Calculated properties

Calculations on the (001) surface plane of V$_7$W$_2$Mo$_2$ (C2/m, monoclinic) (5.7 Å film) with r²SCAN+rVV10 (remark: doubtful: it includes the strain energy of another functional's geometry) yield a surface energy of 3.45 J/m².
With hybrid DFT (HSE06), we obtain for the (10$\bar{1}$1) surface plane of mu-Ta$_6$Co$_7$ (4.1 Å film) (remark: doubtful: it includes the strain energy of another functional's geometry) a surface energy of 3.15 J/m².
Calculations on the (110) surface plane of Ti$_2$CoCu (Fm$\bar{3}$m, cubic) (8.4 Å film) with hybrid DFT (HSE06) (remark: doubtful: it includes the strain energy of another functional's geometry) yield a surface energy of 1.76 J/m².
Calculations on the (11-20) surface of Ta4GaAlC2 (P-6m2) (6.2 Å film) with PET-OMAD-S (machine-learned potential) yield a surface energy of 2.87 J/m².
With DFT (r2SCAN), we obtain for the (11$\bar{2}$0) surface plane of PdPbF$_6$ (R$\bar{3}$m, rhombohedral) (3.7 Å film) a surface energy of 0.24 J/m².
With DFT (r2SCAN), we obtain for the (110) surface plane of LaYAgAl (P4mm, tetragonal) (7.6 Å film) a surface energy of 1.02 J/m².
Calculations on the (100) surface plane of SrPd$_2$Au$_4$ (I4/mmm, tetragonal) (3.5 Å film) with hybrid DFT (HSE06) (remark: doubtful: it includes the strain energy of another functional's geometry) yield a surface energy of 1.12 J/m².
With DFT (r2SCAN), we obtain for the (11$\bar{2}$0) surface plane of ordered In$_{0.8}$Ga$_{0.2}$As (R3m, rhombohedral) (6.4 Å film) a surface energy of 0.61 J/m².
Calculations on the (11$\bar{2}$0) surface plane of InSnBi (P3m1, trigonal) (5.1 Å film) with TM (remark: doubtful: it includes the strain energy of another functional's geometry) yield a surface energy of 0.50 J/m².
With BLYP, we obtain for the (010) surface plane of PtPdIn (C2/m, monoclinic) (6.2 Å film) (remark: doubtful: it includes the strain energy of another functional's geometry) a surface energy of 0.76 J/m².
With hybrid DFT (HSE06), we obtain for the (001) surface of WSTe (F-43m) (5.1 Å film) (remark: doubtful: it includes the strain energy of another functional's geometry) a surface energy of 0.41 J/m².
Calculations on the (10$\bar{1}$0) surface plane of Ga$_5$AlN$_3$As$_3$ (P31m, trigonal) (10.7 Å film) with vdW-DF-cx (remark: doubtful: it includes the strain energy of another functional's geometry) yield a surface energy of -0.02 J/m².